Computed values

- strontium calcium oxide SrCaO2 [P4/mmm]: r2SCAN0 calculated minimum vertical band gap 5.995 eV
- C5Ge3Pb2Si6 [P3m1]: GFN1-xTB (tight binding) density of electronic states g(E) within roughly 0.4 eV on either side of the Fermi level 0.261 states/eV per atom
- Mo4S4SeTe3 [Pm], (001) plane strained biaxially by +1%: r2SCAN+D3(BJ) maximum first-shell bond length around selenium 2.552 Å, (001) out-of-plane strain -0.478 %
- cerium sulfide CeS [Fm-3m]: WC Fermi-surface average of vF 1.458 10⁵ m/s
- BiGe2S5Sb, free-standing 2D crystal: r2SCAN calculated minimum vertical band gap 0.900 eV
- HfO4Si [Cmmm], biaxially strained by +2.4% in the (100) plane, cell otherwise fixed: GW (G0W0 from PBE) calculated minimum vertical band gap 3.602 eV
- Cd2Cl3Hg2I5 [Pmm2]: HSE06@PBE calculated band gap 2.11 eV
- GeN4Si2 [Pm], uniaxial strain ∥ [100]: -1.5%: PBEsol lattice parameter along the a axis 7.642 Å, unit-cell parameter b 2.972 Å, c-axis length 7.780 Å, ρ 3.983 g/cm^3, average nearest-neighbor distance 1.751 Å, minimum first-shell distance around Ge 1.792 Å
- tin zinc oxide Sn7ZnO8 [Pmm2], (001) plane strained biaxially by -0.5%: r2SCAN+D3(BJ) hole effective mass (harmonic mean over directions) 2.138 mₑ, strain energy 0.651 meV/atom, mean in-plane stress (negative in compression) -0.934 GPa
- yttrium bismuth aluminum oxide YBiAl2O6 [I-42m]: MACE-MPA-0+D3(BJ) (machine-learned potential) (remark: without LO-TO splitting) top zone-centre optical mode 760 1/cm
- Ca-Cu compound Ca2Cu [Pnma], uniaxial strain ∥ [100]: +2.4%: PBE+D3(BJ) mean atomic volume 30.1 A^3/atom
- Ru-Co-Ni compound Ru3CoNi8 [Pmmm]: PBEsol E_form 0.15 eV atom⁻¹
- As8Ge3Sn3 [R3], uniaxial strain ∥ [0001]: -2%: PBE calculated band gap 0.00 eV
- AsAuGaP [Pm]: PET-MAD-S 1.6 (machine-learned potential) (remark: without LO-TO splitting) top zone-centre optical mode 362 1/cm
- indium gallium aluminum phosphide InGaAl2P4 [Pm], Pm chemical order, 46% hetero-pairs: PET-OMat-S (machine-learned potential) mean atomic volume 22.1 A^3/atom
- Sr2ZrRuO6 [I4/m], +4.5% biaxial strain in the (001) plane, other dimensions held: r2SCAN net spin moment 0.20 μB/atom
- tungsten molybdenum rhenium selenide W2MoReSe8 [P3m1], biaxially strained by -2.25% in the (10-10) plane, cell otherwise fixed: PBE+D3(BJ) net spin moment 0.00 μB/atom
- titanium molybdenum telluride TiMoTe4 [P-6m2]: PW91 density of electronic states g(E) within roughly 0.2 eV on either side of the Fermi level 0.332 states/eV per atom
- CdI2-type MgBr2 [P-3m1]: PET-OMat-S+D3(BJ) (machine-learned potential) mean atomic volume 26.3 A^3/atom
- tantalum tungsten carbide Ta3WC4 [C2/m]: PET-OMAD-S (machine-learned potential) mean atomic volume 10.8 A^3/atom
- MgZnSi2N4 [P21], +0.75% biaxial strain in the (001) plane: PBEsol hole effective mass (harmonic mean over directions) 1.314 mₑ, strain energy 1.214 meV/atom, mean in-plane stress (negative in compression) 2.604 GPa
- Ca3Al [Fm-3m]: PBEsol E_form -0.06 eV atom⁻¹
- CsO6Te2 [Fd-3m]: MACE-MPA-0 (machine-learned potential) E_form -1.37 eV atom⁻¹
- WMoS2Se2 [Cm], -0.75% biaxial strain in the (100) plane: r2SCAN+D3(BJ) hole effective mass (harmonic mean over directions) 0.822 mₑ, strain energy 1.896 meV/atom, mean in-plane stress (negative in compression) -2.011 GPa
- La-Ag-In compound La6AgIn [P-6m2]: MACE-MPA-0 (machine-learned potential) lowest zone-centre optic mode frequency (negative when imaginary) -47.05 1/cm
- GeO8SiZr2 [I-4]: GW (G0W0 from PBE) calculated minimum vertical band gap 5.992 eV
- As3B2In5P4 [R3m]: PET-OMat-S (machine-learned potential) mean atomic volume 23.4 A^3/atom
- CoLiOSe [R3m], under an applied pressure of 1.5 GPa: PBE+U conduction-band effective mass 2.24 mₑ
- hafnium zirconium sulfide HfZrS4, free-standing 2D crystal, in-plane uniaxial ε = +1%, ⊥ shortest lattice translation: PBE conduction-band effective mass 0.46 mₑ
- MgO4Se [Cmcm]: PBEsol+D3(BJ) mean atomic volume 11.9 A^3/atom
- magnesium zirconium oxide Mg3Zr2O7 [Cmc21], in the Mg3Ti2O7 lattice: r2SCAN average nearest-neighbor distance 1.953 Å, average of the 6 shortest interatomic distances from the Zr site 2.054 Å
- Hg2SSe [P3m1]: PBEsol (remark: doubtful) stiffness matrix element C44 12.12 GPa, Poisson's ratio (Voigt–Reuss–Hill average) 0.383, aggregate compressional wave velocity VP 3.063 km s⁻¹, polycrystalline transverse sound velocity 1.333 km s⁻¹, Debye temperature from elastic constants 148.9 K